1. CH$_{3}$NH* dissociation to CH$_{3}$N* + H* over the hexagonal MoSi$_{2}$(10$\bar{1}$1) surface with Si termination: rev-vdW-DF2 stretched N-H bond length in the TS geometry (bond breaking) 1.60 Å, magnitude of the imaginary frequency at the transition state in the rigid-slab approximation 1300 cm^-1, net charge on the adsorbate at the saddle point (Bader partitioning) -1.14 e, ZPE(TS) − ZPE(reactant state) -0.24 eV
2. dissociation step *Mo(C$_{2}$H$_{4}$)Cl$_{3}$ → *MoCl$_{3}$ + *C$_{2}$H$_{4}$ on the (110) facet of Mo: optB88-vdW//rev-vdW-DF2 (remark: the same calculation in rev-vdW-DF2 missed its lab check; further bonds break past the saddle) E$_{a}$ from the adsorbed reactant 0.56 eV